Q: What does ωB97M-V//ωB97X-D3(BJ) give for the gas-phase dissociative electron attachment e⁻ + AsPhCl2 → AsPhCl⁻ + Cl (remark: not checked against measurements)?
A: The thermodynamic threshold (T = 0 K) is 1.56 eV.

Q: What does RPBE give for Cu (fcc) sigma-3 (111)[1-10] symmetric tilt grain boundary containing Bi (1 solute atom per 0.66 nm²) (remark: the same calculation in r2SCAN missed its lab check)?
A: The lowest segregation energy, referenced to a substitutional site in bulk Cu (negative values favour segregation) is 0.03 eV.

Task: estimate the HSE06 on r²SCAN+rVV10 geometries result for wurtzite AlN with La on 8.33% of the cation sites ((0001) film at +3% biaxial strain, one quasi-random Al44La4N48 cell, uniform polarization reversal through the layered hexagonal structure).
Answer: theoretical bandgap (at the transition state) 3.53 eV

Task: estimate the r²SCAN+rVV10 result for ZrO2 + 6.25 at.% Ce (cation basis), orthorhombic Pbca, antipolar (epitaxially strained to the (001) plane of the polar phase at +1% biaxial strain, in its own lowest-energy orientation, single Zr30Ce2O64 SQS) (remark: not checked against measurements).
Answer: total energy relative to the ferroelectric orthorhombic (Pca2_1) film -11.2 meV per formula unit

Task: estimate the r2SCAN result for a freestanding nanowire (growth direction [2-1-10], diameter 1.21 nm) of hexagonal MoP (molybdenum monophosphide) (space group P-6m2, hexagonal) (26-atom Mo13P13 repeat unit, axial transport at 300 K) (remark: not checked against measurements; magnetic here, unlike the bulk, perhaps spuriously; functionals differ widely on its moments; the k-mesh may miscount a channel).
Answer: ballistic quantum conductance at ΔEF = -0.2 eV 6.05 G₀, ballistic quantum conductance at ΔEF = -0.1 eV 5.63 G₀, ballistic quantum conductance at ΔEF = +0.1 eV 6.60 G₀ and ballistic quantum conductance at ΔEF = +0.2 eV 6.96 G₀

Task: estimate the RPBE//r²SCAN+rVV10 result for the reaction Hf(OiPr)4 → Hf(OiPr)3* + OiPr* (Hf(OiPr)4 = tetraisopropoxohafnium) on clean Ru(0001) (1.57 nm² surface unit cell) (remark: not checked against measurements).
Answer: reaction energy with the products still adsorbed and the surface annealed, referenced to the separated reactants 0.68 eV

Task: estimate the transition-state theory on PBE0-D3(BJ) result for the gas-phase reaction SiCl3(NMe2) → SiHCl3 + MeN=CH2 (remark: not checked against measurements).
Answer: log10 k∞ (s⁻¹) at 200 °C -21.3, log10 k∞ (s⁻¹) at 300 °C -15.3 and log10 k∞ (s⁻¹) at 400 °C -11.1

Q: What does HSE06 on r²SCAN+rVV10 geometries give for the tetragonal polymorph of HfO2 (P42/nmc) with 3.12% of its cation sites taken by Sc and 3.12% by Nb (0 GPa, Hf30ScNbO64 quasirandom supercell, single configuration) (remark: not checked against measurements)?
A: The top of the occupied states relative to that of the polar Pca2_1 phase, anion-aligned is -0.15 eV and the conduction band edge relative to that of the polar Pca21 phase, with levels aligned at the anions is 0.15 eV.

Q: What does optB88-vdW//rev-vdW-DF2 give for CHNH adspecies on the Si termination of C54 TiSi2(111) (remark: the same calculation in rev-vdW-DF2 missed its lab check)?
A: The E_f [CH4(g)/NH3(g)/H2(g) reference] is 0.97 eV.

Task: estimate the r²SCAN+rVV10 result for the reaction Si-O + NH3 → Si-NH2 + H-O of one molecule with one Si-O bond in H-free amorphous silicon oxycarbide with 9 at.% C (Si42C10O64 model) (at one 1.68 Å bond picked for a low transition state and for a low product, with the attacked Si bonded to 3 O and 1 C, and the leaving O to 2 Si at an angle of 125° to the bond, before the molecule comes) (remark: the glass is a bond-switching model).
Answer: Bader charge on Si at the site of attack 3.14 e and Bader charge q(O) of the leaving atom -1.61 e

Task: estimate the r²SCAN+rVV10 result for (0001)-oriented wurtzite AlN between short-circuited (110)-oriented NiAl electrodes (8 cation layers, CsCl-type NiAl pseudomorphic to the film, single ferroelectric domain, abrupt junctions) (remark: not checked against measurements).
Answer: mean out-of-plane polar shift between the cation and anion sublattices in the bulk 0.59 angstrom

Q: What does transition-state theory on rev-vdW-DF2//r²SCAN+rVV10 give for the etch step (*Si)(*SiH)2Si(OH) + H2O(g) + H2O(g) → (*SiH)2Si(OH)2 + *SiH + H2O(g) (H2O breaking the Si-Si back bond, with a second H2O as the proton's relay) on (110)-oriented silicon in which every top surface atom carries one H atom (1.25 nm² supercell) (remark: r2SCAN+rVV10 missed its lab check on barriers; a higher saddle may lie on the way)?
A: The base-10 logarithm of the first-order rate constant in s⁻¹ for reaction of the adsorbed reactant at 25 °C is -16.1, the base-10 logarithm of the first-order rate constant in s⁻¹ for reaction of the adsorbed reactant at 250 °C is -4.6 and the base-10 logarithm of the first-order rate constant in s⁻¹ for reaction of the adsorbed reactant at 600 °C is 1.4.

Task: estimate the scalar-relativistic PBE0 result for the beryllium–zinc neutral-atom pair in isolation (state: lowest found, energy reference: free atoms) (remark: not checked against measurements).
Answer: E_int at R = 1.4 Å 6.240 eV, E_int at R = 1.5 Å 4.466 eV, E_int at R = 1.6 Å 3.222 eV, E_int at R = 1.8 Å 1.659 eV, E_int at R = 2 Å 0.700 eV and E_int at R = 2.2 Å 0.222 eV

Task: estimate the harmonic transition-state theory on r²SCAN+rVV10//rev-vdW-DF2 result for SiN* → N* + Si* on Al-terminated θ-CuAl2(001) (remark: the same calculation in rev-vdW-DF2 missed its lab check on barriers; the saddle has no imaginary mode on a rigid slab).
Answer: log10 of the forward rate coefficient in s⁻¹ at 200 °C 8.3, log10 of the forward rate coefficient in s⁻¹ at 300 °C 9.2, log10 of the forward rate coefficient in s⁻¹ at 400 °C 9.8 and log10 of the site-normalized backward rate constant in s⁻¹ at unit coverages, 300 °C 1.1

Task: estimate the r²SCAN+rVV10 result for perovskite BaTiO3 with 3 Ti replaced by Hf in a supercell of 8 formula units (single SQS realization, lattice and atoms fully relaxed at zero pressure, Cm, axes apc ≤ bpc ≤ cpc) (remark: not checked against measurements; includes local shifts around the defects).
Answer: average polar shift of Ti in the a direction 0.052 angstrom, mean Ti polar displacement ⟨ub⟩ 0.120 angstrom and mean Ti polar displacement along the c axis 0.120 angstrom

Task: estimate the r2SCAN result for Pt_Ge in diamond-cubic germanium (space group Fd-3m, cubic) (μ_tot(q = +1) = 1 μB, μ_tot(q = 0) = 0 μB) (remark: the spin is unsure).
Answer: configuration coordinate displacement ΔQ for the +1/0 transition 3.04 amu^½ Å and maximum displacement of any atom between the q = +1 and q = 0 geometries 0.11 angstrom